At the SCAN level, Ti2C [I41/amd] shows a density of states within about 0.4 eV of the Fermi level of 0.654 states/eV per atom. According to PBEsol, beta-tin-type InSb [No. 119] (with -0.8% equibiaxial strain applied parallel to (001)) has a density of states within about 0.4 eV of the Fermi level of 0.405 states/eV per atom. At the vdW-DF-cx level, neutral interstitial sulfur (Sᵢ) in trigonal Hf₄TaS₆Te₄ [No. 164] (cell size N_atoms = 45) shows a density of states within about 0.4 eV of the Fermi level of 0.423 states/eV per atom. At the PBEsol level, gallium on the silicon site (Ga_Si) (next to 6 Ti) in trigonal TaTi₂C₂Si [No. 156] (16.7% Ga-doped) shows a density of states within about 0.4 eV of the Fermi level of 0.344 states/eV per atom. At the PBE level, a neutral vacant platinum site (Va_Pt) (site 1 of 3) in monoclinic ZrPt₃Si₄ [No. 6] (cell size N_atoms = 32) shows a density of states within about 0.4 eV of the Fermi level of 0.396 states/eV per atom. At the r²SCAN level, Ni4AuCuSn2 [R-3m] shows a density of states within about 0.4 eV of the Fermi level of 0.527 states/eV per atom. At the rSCAN level, rhombohedral CoNiSi₄ [No. 166] shows a density of states within about 0.4 eV of the Fermi level of 0.168 states/eV per atom. At the LDA level, rhombohedral SnSi₃Ge₄ [No. 160] shows a density of states within about 0.4 eV of the Fermi level of 0.074 states/eV per atom.